the surface reaction CHC(O)O_ads → CC(O)O_ads + H_ads on single-crystal Rh(100) was studied in optB88-vdW//rev-vdW-DF2 (remark: not checked against measurements), where its reaction energy relative to isolated adsorbed species, without coadsorbate interactions equals 0.17 eV.

Within r2SCAN ΔSCF on r2SCAN+rVV10 geometries, a C atom (bonded to O and Mo, and to N of the surface) of intact adsorbed Mo(CO)6 on GaN(10-10) (clean surface) (adsorbate coverage of 1.01 per nm²) (remark: not checked against measurements) is found to have an initial-state part of the C 1s shift (relative to C bonded to O and Mo in gaseous hexacarbonylmolybdenum) of 0.34 eV.

C on N's site with added H near the interface of Al2O3 on GaN(0001) (depth 1.5 Å in the GaN, Ga-polar (0001) face against Al2O3, interface 1) was studied in HSE (remark: one site in one model; its depth differs with its charge), where its total spin magnetisation in charge state +2 equals 0.00 μ_B.

Within RPBE on r2SCAN geometries, Bi migration by the vacancy mechanism in Ti2AlC in P63/mmc (on Al's site, paired with a vacancy of Al) (remark: not checked against measurements; activation energies built on it missed their lab check) is found to have a migration barrier within the (001) plane of 0.83 eV and a highest saddle-point energy for solute jumps, relative to the most stable solute–vacancy pair of 0.71 eV.

Within r2SCAN on PBEsol geometries, randomly placed Ge atoms on Al sites in Al3Sc in Pm-3m (5.8 per 100 lattice sites, or 8% of the Al sites) is found to have a N(EF) of 0.33 states/(eV atom).

Within r2SCAN on r2SCAN+rVV10 geometries, an m-Hf0.5Zr0.5O2 (-111) slab in vacuum (P21/c, 6 cation layers) (Hf and Zr in alternate planes, with 2 H2O taken up on each face, doped with 1 Si for Hf per 44 Å² cell, dopants in the middle layers) (remark: not checked against measurements; sensitive to the arrangement of H; its sign can depend on which middle layer the dopants took) is found to have a change in vacuum level difference upon doping (initially higher-E_vac face minus initially lower-E_vac face) of -0.48 eV.

F substituting for O paired with La substituting for Hf (F_O–La_Hf) in Hf1 O4 Si1 in I4_1/amd (q = 0) was studied in r²SCAN (remark: such values missed their lab check), where its O 1s binding energy shift relative to defect-free bulk in the initial-state approximation (single atom 2.3 Å from the defect centre) equals -0.16 eV, its mean initial-state O 1s binding energy shift of 2 atoms at 2.5 Å from the defect centre, relative to the pristine crystal equals -0.32 eV, its mean initial-state O 1s binding energy shift of 2 atoms at 2.6 Å from the defect centre, relative to the pristine crystal equals -0.49 eV, its Si 2p binding energy shift relative to defect-free bulk in the initial-state approximation (single atom 2.8 Å from the defect centre) equals 0.84 eV, its mean initial-state O 1s binding energy shift of 2 atoms at 3.3 Å from the defect centre, relative to the pristine crystal equals 0.21 eV and its initial-state ΔEB(O 1s), defective minus perfect crystal, for a single atom 3.4 Å from the defect centre (lower signed value of 2 site types there) equals -0.40 eV.

N substituting for O paired with Sc substituting for Hf (N_O–Sc_Hf) in ferroelectric orthorhombic HfO2 (charge +3, at a 3-fold site of O, C1 symmetry, local vibrational mode: the 2nd highest of 2, an asymmetric O-N-O stretch) was studied in RPBE at r2SCAN's lattice (remark: its lab check passed, but had no case like this), where its ν_harm equals 886 cm^-1.

A surface Ta atom (bonded to 5 N, and to C of the adsorbate; 0.4 Å below the adsorbate-free surface's top heavy atom; one of 2 alike) beside intact adsorbed W(CO)6 on distorted form of the adsorbate-free c-TaN(100) surface (adsorbate coverage of 0.65 per nm²) was studied in r2SCAN on r2SCAN+rVV10 geometries (remark: the thin slab distorts; the surface is metastable, as it has a lower form; a lower magnetic state wasn't used), where its Bader charge on Ta in the ground state equals 1.88 e and its Bader atomic charge q(Ta) in the core-hole final state, hole charge counted equals 1.39 e.

an adsorbed Ag monomer on Ru(0001) stretched biaxially by 3% was studied in r2SCAN+rVV10, where its distance to the closest Ru atom at the energetically most favorable site equals 2.73 Å, its adsorption height at the most stable site, measured from the clean surface's topmost atom equals 2.18 Å, its net Bader charge at the lowest-energy adsorption site equals 0.00 e, its magnitude of the adatom's Hirshfeld magnetic moment (spin only) at the lowest-energy site equals 0.00 μ_B and its E_hcp − E_fcc equals -0.014 eV.

Al substituting for Zn paired with an In-site vacancy (Al_Zn–V_In) in Ga1 In1 O4 Zn1 in P2/m (with an ordered cation distribution, In sublattice site surrounded by 6 O at 2.19 Å on average, net spin moment 2 μB when the charge is 0 and 1 μB when it is -1) was studied in HISS (remark: one charge is never the lowest (negative U); the same atoms are lower as another defect; the spin is unsure; this method missed its lab check), where its (1-/0) acceptor level above the valence band equals 1.36 eV and its (1-/0) acceptor level below the conduction band equals 2.69 eV.

Sb diffusing by the vacancy mechanism in B2 Ta1 in P6/mmm (replacing tantalum, with a tantalum-site vacancy as its partner) was studied in r²SCAN, where its net atomic charge of Sb from Bader analysis, lowest-energy state equals 0.98 e, its local magnetic moment on Sb in the most stable configuration equals 0 μ_B, its relaxation volume Ω_rel of the lowest-energy state equals 4.5 Å3, its shortest Sb-B distance in the lowest-energy state equals 2.28 Å and its shortest Sb-Ta distance in the lowest-energy state equals 2.93 Å.

Rh on Sc's site in cubic Sc2O3 in Ia-3 (on the 8a site with 6 O neighbours at a mean 2.12 Å) was studied in DD-RSH-CAM, where its 300 K emission peak width (FWHM) for capture of a VBM hole by the -1 charge state equals 0.82 eV.

interstitial H in amorphous In-Hf oxide (In:Hf = 5:1) (charge -1, as a hydroxyl whose O is bonded to In at 2.10 Å, In at 2.20 Å, with the next O 1.73 Å from H) was studied in r²SCAN (remark: a learned potential made the glass; this method's wavenumbers just missed their lab check), where its harmonic vibrational frequency of the O-H stretch equals 3236 cm^-1, its O–H distance equals 0.988 Å and its H Bader charge equals 0.59 e.

P substituting for C paired with Sc substituting for Si (P_C–Sc_Si) in 4H-SiC (4H polytype, charge 0, on the C site with 4 Si at 1.89 Å and the Si site with 4 C at 1.88 to 1.89 Å, atom: Sc with 4 C at 2.08 to 2.38 Å, 1 P at 2.43 Å and 3 Si at 2.68 Å, part of the defect) was studied in HSE06 ΔSCF on r2SCAN geometries (remark: such values missed their lab check, which had only other elements), where its Sc 2p core-level binding energy shift relative to substitutional Sc on the Si site in charge state -1 equals 0.00 eV.

The reaction O-TaCl4* + H2O → O-TaCl3(OH)* + HCl (co-reactant's ligand exchange; following O-H* + TaCl5 → O-TaCl4* + HCl; the grafted Ta is bonded to two O of the surface; one surface proton has also moved) on hydroxyl-covered (0001) face of hexagonal La2O3 with an areal density of 10.0 OH nm⁻² (surface supercell of 1.20 nm²) was studied in ωB97M-V//r2SCAN+rVV10 (remark: not checked against measurements), where its energy of reaction between isolated reactants and isolated products equals 0.26 eV, its energy of reaction from isolated reactants to isolated products, at the best site identified equals 0.16 eV, its E(adsorbed products) − E(separated reactants), before desorption equals -0.14 eV and its energy required to desorb the gaseous product equals 0.40 eV.

Within HSE06-D3(BJ)//r2SCAN+rVV10, the etch step F(g) → F (on the site's own Ge), with none of the surface's bonds parted (the first reaction of F• near the Ge-Ge back bond of (*Ge)3GeCl) on Ge(111), with one Cl on each top Ge atom (1.25 nm² cell) (remark: a state is metallic, and so sensitive to the k-mesh; its electronic state is in doubt; its k-points omit Γ, so the gap may be too wide; the etchant has already bound at the start; the saddle may be that of another motion) is found to have a computed band gap of the thin slab at the transition state, including surface states of 0.00 eV.

Within transition-state theory with Eckart tunneling on ωB97M-V//ωB97X-D3(BJ), the gas-phase proton-transfer reaction SiHCl3 + (CH3)3CNH2 → SiHCl2NHC(CH3)3 + HCl (remark: this method missed its lab check on rates) is found to have a log10 of the per-collision reaction probability at 100 °C in the high-pressure limit of -10.3, a log10 of the per-collision reaction probability at 200 °C in the high-pressure limit of -9.5, a log10 of the per-collision reaction probability at 300 °C in the high-pressure limit of -8.9 and a log10 of the per-collision reaction probability at 400 °C in the high-pressure limit of -8.5.

Within r2SCAN+rVV10, the etch step (*Ge)(*GeF)(*Si)SiF → the surface without it + SiF2(g) (SiF2 leaving, with its neighbour's F; once the site has reacted with 1 F2) on adsorbate-free Si0.5Ge0.5(100)-p(2×2) (buckled dimers) (in-plane cell area of 1.22 nm²) (remark: for the first to leave a perfect terrace; one random arrangement of the alloy) is found to have a zero-point correction to the reaction energy to the separated products of -0.09 eV.

an MFM capacitor at 0 V (ferroelectric: Pca21 Hf0.5Zr0.5O2 (111), both electrodes: Pt (111)) (6 cation planes thick, ordered alloy, fcc Pt strained to fit the film, abrupt single-domain model, polarization counted from cubic fluorite, with Si in place of all the outermost cations at its top interface, polarized away from the top interface, planes counted from the interface that the polarization points away from) was studied in r2SCAN+rVV10 (remark: not checked against measurements; an electrode reconstructed; the film became distorted at an interface), where its Fermi-level density of states of cation layer 1 equals 0.0052 per eV per cation, its Fermi-level density of states of cation layer 2 equals 0.00050 per eV per cation, its Fermi-level density of states of cation layer 3 equals 3.5e-05 per eV per cation, its Fermi-level density of states of cation layer 4 equals 0.00010 per eV per cation, its Fermi-level density of states of cation layer 5 equals 0.0023 per eV per cation and its Fermi-level density of states of cation layer 6 equals 0.035 per eV per cation.

Al-N hydrolysis TS in water, Al(OH)F(H2O)-NHAl(OH)2(H2O) cluster model of AlN (3 further explicit waters, in pure water, hydrolysis; at this point: Al-N breaks) was studied in B3LYP-D4/C-PCM, where its Al-N bond distance (bond to the leaving group) equals 2.886 Å and its unsigned wavenumber of the imaginary mode equals 98 cm^-1.

Al1 Lu2 Ni2 in Immm ((001) single crystal, in-plane transport perpendicular to [100], fully diffuse surface scattering (p = 0)) was studied in r2SCAN + a Boltzmann size-effect model (remark: not checked against measurements; its bulk resistivity comes from a calculation that missed its lab check), where its 295 K resistivity of a 5 nm-thick film equals 71.5 μΩ cm, its 295 K resistivity of a 10 nm-thick film equals 57.8 μΩ cm and its 295 K resistivity of a 20 nm-thick film equals 50.6 μΩ cm.

Vanadium substituting for Al in wurtzite AlN in P6_3mc (charge +1, spin 1/2, about Cs symmetry, nucleus: V with 4 N at 1.87 to 1.91 Å, part of the defect and with the most spin) was studied in PBEsol on HSE06 geometries (remark: not checked against measurements; not a gapped ground state in this method; sensitive to the k-mesh), where its quadrupole coupling constant e²qQ/h for ⁵¹V equals -2.87 MHz.

Within RPBE//rev-vdW-DF2, MoOCl4* → MoCl4* + O* on Si-terminated Mo3Si(110) with 8.9 Si/nm² preadsorbed (A = 1.35 nm²) (remark: the surface itself rearranges; only an estimate, as no saddle converged) is found to have a transition-state level on the energy profile, with the gas-phase reactant as zero of 0.17 eV.

Within r2SCAN+rVV10, the removal of one surface atom as PF3(g) on F adsorbed on clean InP(110), coverage 2.7 nm⁻² (cell area 1.47 nm²) (remark: not checked against measurements; a rebuilt layer, which a real surface needn't reach; an upper bound) is found to have an energy cost of removal at the easiest site found, with any ligands abstracted from the surface of 1.53 eV.

Within r2SCAN+rVV10//rev-vdW-DF2, the reaction SiH3CH3* → CH3* + SiH3* on Si-terminated NbSi2(10-12) precovered with 7.8 CH3 per nm² (A = 1.53 nm²) (remark: the same calculation in rev-vdW-DF2 missed its lab check on clean surfaces' barriers; the surface itself rearranges; the barrier may be far too high, as the path may not begin at the reactant's lowest pose; the layer rearranges into a higher form than its reference, and a lower one may exist; may include a further rebuilding of the surface; only an estimate, as no saddle converged) is found to have an activation energy from the adsorbed reactant of 1.42 eV.

MoCp(CO)2(NO) adsorbed on Mo(321) precovered with 10.8 NH per nm² (1.67 nm² cell) was studied in RPBE//rev-vdW-DF2 (remark: the same calculation in rev-vdW-DF2 missed its lab check on clean surfaces; the surface itself rearranges; an adsorbed state may be short-lived; it may split as it lands; it binds differently on the clean surface), where its change in E_ads with respect to the pristine surface (positive = less strongly bound) equals 3.33 eV.

the dissociation of adsorbed NH3 into adsorbed NH2 and H on the N-covered, Si-terminated TaSi2(10-12) surface (7.9 N nm⁻²) (A = 1.53 nm²) was studied in RPBE//rev-vdW-DF2 (remark: the surface itself rearranges; the barrier may be too high, as the path starts above the reactants' lowest state; the layer rearranges into a higher form than its reference, and a lower one may exist; the search may have missed a lower arrangement of the layer; may include a further rebuilding of the surface), where its activation energy from the adsorbed reactant equals 1.37 eV and its reverse reaction barrier with respect to separately adsorbed products equals 2.19 eV.

Within GGA-PBEsol, (Ca, Ti) co-doped layered hexagonal AlN with 16.7% Ca and 16.7% Ti on the cation sites, layers held flat (on a wurtzite-phase (0001) template at 0% epitaxial strain, single quasirandom Al32Ca8Ti8N48 supercell) (remark: not checked against measurements) is found to have a cell parameter a of 3.255 Å and a cell length c of 4.516 Å.

Within HISS + one-dimensional multiphonon theory with HSE06 coupling, Sc substituting for Hf paired with an O-site vacancy (Sc_Hf–V_O) in ordered Hf0.5Zr0.5O2 in Pc (O position, neighbour shell 2 Hf + 2 Zr averaging 2.19 Å, spin moment 0 μB at q = -1, 1 μB at q = -2) (remark: the pair isn't bound at some charges; from an extrapolated curve; such values missed their lab check badly, and real capture can be far faster) is found to have a direct non-radiative multiphonon capture cross-section for electrons at 300 K, defect initially in charge state -1 of 1.1e-16 cm².

An O atom (of a hydroxyl; neighbours Ga at 2.04 Å (which has 5 O), Zn at 2.17 Å (6 O), In at 2.36 Å (5 O); H at 0.972 Å; 0.97 Å from the defect) at interstitial H (charge +1; as a hydroxyl; nearest metals Ga at 2.5 Å, In at 2.5 Å, Ga at 2.8 Å, Zn at 2.9 Å and In at 2.9 Å) in amorphous 2:1:3 indium-gallium-zinc oxide was studied in HSE06 on r2SCAN geometries (remark: such values missed their lab check; a learned potential made the glass), where its ¹⁷O quadrupolar coupling constant C_Q equals -6.59 MHz and its η (EFG) equals 0.60.

Within ωB97M-V/SMD//B3LYP-D4 with 12 explicit outer waters plus a DLPNO-CCSD(T) correction found without them, the acid ionization [As(C6H4O2)(OH)](aq) ⇌ H⁺(aq) + [AsO(C6H4O2)]⁻(aq) (ligand, in any protonation state: catecholate) (remark: the same calculation in ωB97M-V/SMD missed its lab check; the method's mean absolute error on like measurements is 1.9 log units) is found to have a pKa (25 °C) of 5.1.